First-principles data

## Au8Si (space group I4/mmm)
r2SCAN results
ε2 at 0.5 eV excluding the intraband (Drude) term: 98
ε2 at 0.75 eV excluding the intraband (Drude) term: 81
ε2 at 1 eV excluding the intraband (Drude) term: 43
ε2 at 1.25 eV excluding the intraband (Drude) term: 21
ε2 at 1.5 eV excluding the intraband (Drude) term: 16
ε2 at 2 eV excluding the intraband (Drude) term: 7.8

## MnV3S6 (space group P6_322)
r2SCAN results
bulk modulus K: 60 GPa

## LaPtGe2 (space group Cmcm)
r2SCAN results
bulk modulus K: 106 GPa

## BaCaYSbO6 (space group F-43m)
r2SCAN results
EFG tensor eigenvalue Vzz for Ba: 0.00 ×10²¹ V/m²
EFG tensor eigenvalue Vzz for Ca: 0.00 ×10²¹ V/m²
EFG tensor eigenvalue Vzz for Y: 0.00 ×10²¹ V/m²
EFG tensor eigenvalue Vzz for Sb: 0.00 ×10²¹ V/m²
EFG tensor eigenvalue Vzz for O: 5.40 ×10²¹ V/m²
(Vxx − Vyy)/Vzz at the O site: 0.50